At the PBEsol level, W₃ZrSe₈ (space group No. 25) (under uniaxial strain of +1% in the [001] direction, other dimensions fixed) shows an average DOS within approximately ±0.4 eV of the Fermi level of 0.319 states/eV per atom.

At the SCAN level, Mn₃Cu₃ZnAl₅ (space group No. 99) shows an average DOS within approximately ±0.4 eV of the Fermi level of 0.377 states/eV per atom, a DOS spin polarization near EF of -11.73 % and a maximum local spin moment of 3.039 μB.

According to LDA, In3Cu5O4 (space group Cm) (-2% biaxial strain in the (010) plane) (remark: doubtful: the average over energy may be far from the value at the Fermi level itself, and can even change the other way) has an average DOS within approximately ±0.4 eV of the Fermi level of 0.190 states/eV per atom.

At the BLYP level, PdNi7Ge4Si4 (space group Pm) (-0.8% uniaxial strain along [001]) shows an average DOS within approximately ±0.4 eV of the Fermi level of 0.297 states/eV per atom.

At the PBEsol level, Ru₄RhCoAl₆ (space group No. 99) (biaxially strained by +0.75% in the (001) plane) shows an average DOS within approximately ±0.4 eV of the Fermi level of 0.560 states/eV per atom, a strain energy per atom of 1.614 meV/atom and an average in-plane normal stress (+ tensile, − compressive) of 2.779 GPa.

According to LDA, MnFe₂Ga (space group No. 139) has an average DOS within approximately ±0.4 eV of the Fermi level of 0.944 states/eV per atom and a maximum local spin moment of 2.168 μB.

According to PBE+D3(BJ), MoReS2Te2 (space group P3m1) has an average DOS within approximately ±0.4 eV of the Fermi level of 0.453 states/eV per atom.

At the PBE level, lacunar spinel V₄AlS₈ (space group No. 216) (+1.12% shear deformation between [001] and [110]) shows an average DOS within approximately ±0.4 eV of the Fermi level of 0.406 states/eV per atom, a DOS spin polarization near EF of -27.85 %, a maximum local spin moment of 1.228 μB, a strain energy per atom of 0.367 meV/atom and a shear stress of 0.573 GPa.

At the PBE level, NbO2 (space group Pbca) (+2% biaxial strain in the (001) plane) shows an average DOS within approximately ±0.4 eV of the Fermi level of 0.594 states/eV per atom, a strain energy per atom of 11.70 meV/atom and an average in-plane normal stress (+ tensile, − compressive) of 8.516 GPa.

At the RPBE level, NbSiC₂ (space group No. 156) shows an average DOS within approximately ±0.4 eV of the Fermi level of 0.355 states/eV per atom.

According to RPBE, YB12 (space group Fm-3m) (on the lattice of ZrB12) (remark: doubtful) has an average DOS within approximately ±0.4 eV of the Fermi level of 0.074 states/eV per atom.

At the PBE level, RuCo2PtSi8 (space group R3m) (-3% biaxial strain in the (0001) plane, other dimensions held) shows an average DOS within approximately ±0.4 eV of the Fermi level of 0.320 states/eV per atom, a strain energy per atom of 30.86 meV/atom and an average in-plane normal stress (+ tensile, − compressive) of -12.38 GPa.

According to rVV10, NbMo₂WSe₈ (space group No. 25) (biaxially strained by -1.5% in the (010) plane) has an average DOS within approximately ±0.4 eV of the Fermi level of 0.380 states/eV per atom, a strain energy per atom of 5.931 meV/atom and an average in-plane normal stress (+ tensile, − compressive) of -2.998 GPa.

According to r2SCAN, KNb₄O₅F (space group No. 123) (+3.6% shear deformation between [100] and [001]) has an average DOS within approximately ±0.4 eV of the Fermi level of 0.203 states/eV per atom, a strain energy per atom of 3.141 meV/atom and a shear stress of 2.127 GPa.

At the r2SCAN+SOC level, Ba₃Au₂ (space group No. 148) (biaxially strained by -1% in the (0001) plane) shows an average DOS within approximately ±0.4 eV of the Fermi level of 0.824 states/eV per atom.

At the LDA level, Hf3MoN4 (space group Pmn21) shows an average DOS within approximately ±0.4 eV of the Fermi level of 0.384 states/eV per atom.

According to RPBE, Fe₇Pt₄Ni₃ (space group No. 6) has an average DOS within approximately ±0.4 eV of the Fermi level of 0.721 states/eV per atom, a DOS spin polarization near EF of -37.53 % and a maximum local spin moment of 2.809 μB.

According to GFN1-xTB (tight binding), WNb2ReS8 (space group Pmm2) (remark: doubtful: it relaxed to a cell whose proportions differ from the given one's by over 8%) has an average DOS within approximately ±0.4 eV of the Fermi level of 0.427 states/eV per atom.

At the PBE level, FeNi₂O₄ (space group No. 227) (remark: doubtful: a missing or small moment may come from starting with too little spin, or none) shows an average DOS within approximately ±0.4 eV of the Fermi level of 0.814 states/eV per atom.

According to PBEsol, W₂MoN₃ (space group No. 146) (biaxially strained by -1.6% in the (0001) plane) has an average DOS within approximately ±0.4 eV of the Fermi level of 0.641 states/eV per atom, a strain energy per atom of 8.488 meV/atom and an average in-plane normal stress (+ tensile, − compressive) of -7.031 GPa.

At the PBEsol level, CuCoO₂ (space group No. 123) (remark: not the ground state; doubtful) shows an average DOS within approximately ±0.4 eV of the Fermi level of 1.129 states/eV per atom.

At the LDA level, Ti2Ge (space group Fd-3m) shows an average DOS within approximately ±0.4 eV of the Fermi level of 0.991 states/eV per atom.

According to PBEsol, MoCrGe2S2 (space group P2/m) (+3% biaxial strain in the (001) plane, other dimensions held) has an average DOS within approximately ±0.4 eV of the Fermi level of 0.626 states/eV per atom, a maximum local spin moment of 1.547 μB, a strain energy per atom of 19.59 meV/atom and an average in-plane normal stress (+ tensile, − compressive) of 5.730 GPa.

At the PBE level, MnCoNi₂ (space group No. 47) (at the lattice parameters of MnCoPt₂) shows an average DOS within approximately ±0.4 eV of the Fermi level of 1.423 states/eV per atom and a maximum local spin moment of 3.724 μB.